Computed values

r2SCAN predicts that boron at the Σ5 [001](210) symmetrical tilt grain boundary in fcc iridium (GB solute coverage = 1.21 atoms nm⁻²) (remark: this method missed its lab check) has a solute segregation energy from its most stable site in bulk Ir to the most favourable segregation site (negative for exothermic segregation) of -1.85 eV.